Q: What does r2SCAN+rVV10 give for one Fe adatom on unsupported monolayer 1H-MoS2 with both S sites of one vertical column occupied by O (where the adatom comes to rest)?
A: The Bader partial charge of iron is 0.85 e, the Fe magnetic moment (Hirshfeld) is 2.71 Bohr magnetons, the total magnetisation is 2 Bohr magnetons, the closest Fe–O distance is 2.00 Å, the closest Fe–S distance is 2.15 Å and the closest Fe–Mo distance is 2.52 Å.

Task: estimate the r2SCAN+rVV10 result for one Fe atom on free-standing pristine graphene (where it lands).
Answer: Bader partial charge of iron 0.31 e, Fe magnetic moment (Hirshfeld) 3.94 Bohr magnetons, total magnetisation 4 Bohr magnetons and closest Fe–C distance 2.36 Å

Q: What does r2SCAN+rVV10 give for one Fe atom on free-standing monolayer 1H-WS2 with one W vacancy (where it lands)?
A: The Bader partial charge of iron is 1.04 e, the Fe magnetic moment (Hirshfeld) is 3.07 Bohr magnetons, the total magnetisation is 2 Bohr magnetons, the closest Fe–S distance is 2.43 Å and the closest Fe–W distance is 3.19 Å.

Q: What does r²SCAN give for Fe substituting for In at the (110) antiphase boundary in InP (space group No. 216) (after a lateral shift from the ideal structure, charge state 0) (remark: an electronic state is unsure; a structure wasn't relaxed in its final electronic state)?
A: The Q_Bader(Fe), site nearest the fault plane is 0.64 e, the d_min(Fe–X) at the site nearest the fault plane, X = any neighboring atom is 2.329 Å, the Q_Bader(Fe), far from the fault is 0.96 e, the shortest bond length of Fe in the bulk-like region away from the fault is 2.376 Å and the defect relaxation volume away from the fault, in the bulk-like region is -13.3 Å^3.

Q: What does r2SCAN+rVV10 give for single iron adatom on a suspended hexagonal SiO2 bilayer without defects (where the adatom comes to rest)?
A: The Bader partial charge of iron is 0.07 e, the Fe magnetic moment (Hirshfeld) is 3.93 Bohr magnetons, the total magnetisation is 4 Bohr magnetons and the closest Fe–O distance is 2.27 Å.

Q: What does r²SCAN give for Al-site Fe at the (111) ISF in AlAs (space group No. 216) (net charge 0 e)?
A: The Q_Bader(Fe), site nearest the fault plane is 0.88 e, the d_min(Fe–X) at the site nearest the fault plane, X = any neighboring atom is 2.441 Å, the Q_Bader(Fe), far from the fault is 0.88 e, the shortest bond length of Fe in the bulk-like region away from the fault is 2.441 Å and the defect relaxation volume away from the fault, in the bulk-like region is -0.8 Å^3.

Q: What does r2SCAN+rVV10 give for isolated Fe atom on free-standing monolayer h-BN with a 55-77 Stone-Wales defect (adsorption site on approach from below) (remark: the atom heals the defect)?
A: The Bader partial charge of iron is 0.25 e, the Fe magnetic moment (Hirshfeld) is 3.72 Bohr magnetons, the total magnetisation is 4 Bohr magnetons and the closest Fe–B distance is 2.10 Å.

Q: What does r²SCAN give for a Fe-for-Al substitution in Al3Ti (space group No. 139) (lowest-energy inequivalent site)?
A: The partial charge on iron from Bader analysis is -0.55 e, the local magnetic moment on Fe is 2.95 Bohr magnetons, the V_rel is -1.8 Å^3, the nearest Fe–Ti separation is 2.73 Å and the nearest Fe–Al separation is 2.83 Å.

Q: What does r²SCAN give for Fe diffusing by the vacancy mechanism in AlRu (space group No. 221) (replacing ruthenium, with a ruthenium-site vacancy as its partner)?
A: The q_Bader(Fe) at the transition state is -0.14 e, the Fe magnetic moment at the saddle point is 2.79 Bohr magnetons, the relaxation volume at the saddle point is 2.9 Å^3, the minimum Fe-Al distance at the transition state is 2.64 Å and the minimum Fe-Ru distance at the transition state is 2.74 Å.

Task: estimate the r2SCAN+rVV10 result for 1T-HfSe2 monolayer, free-standing, with one top-side Se point vacancy and one Fe atom (adsorbed from above).
Answer: Bader partial charge of iron -0.05 e, Fe magnetic moment (Hirshfeld) 3.06 Bohr magnetons, total magnetisation 2 Bohr magnetons, closest Fe–Se distance 2.56 Å and closest Fe–Hf distance 2.68 Å

Task: estimate the r²SCAN result for Fe diffusing by the vacancy mechanism in TiSi2 (space group No. 70) (on the Ti sublattice, in a pair with one Ti vacancy, cell setting with a < b < c).
Answer: q_Bader(Fe) at the transition state -0.15 e, Fe magnetic moment at the saddle point 1.12 Bohr magnetons, relaxation volume at the saddle point -2.1 Å^3 and minimum Fe-Si distance at the transition state 2.33 Å

Task: estimate the r²SCAN result for Fe diffusing by the vacancy mechanism in Mo (space group No. 229) (replacing molybdenum, with a molybdenum-site vacancy as its partner).
Answer: Bader charge on Fe in the most stable configuration 0.01 e, m_Fe, lowest-energy state 2.89 Bohr magnetons, relaxation volume in the lowest-energy state -8.6 Å^3 and minimum Fe-Mo distance in the ground state 2.70 Å